Calculated properties

amorphous In-Ga-Zn oxide (In:Ga:Zn = 2:1:3), O atom (bonded to 2 In, 1 Ga and 2 Zn; 3.34 Å from the defect) at an O vacancy (charge +2; the missing O was bonded to 2 In and 1 Zn; nearest metals In at 2.3 Å, In at 2.5 Å, Zn at 2.8 Å, Ga at 2.9 Å and Ga at 3.0 Å)
functional: LAK on r2SCAN geometries
remark: such values missed their lab check; a learned potential made the glass
nuclear quadrupole coupling constant C_Q of ¹⁷O: 3.40 MHz

amorphous indium gallium oxide with an atomic In:Ga ratio of 2:1, O atom (bonded to 3 In at 2.04 to 2.31 Å), defect-free, quenched sample 3
functional: r2SCAN with semicore states
remark: such values missed their lab check; a learned potential made the glass
nuclear quadrupole coupling constant C_Q of ¹⁷O: 5.53 MHz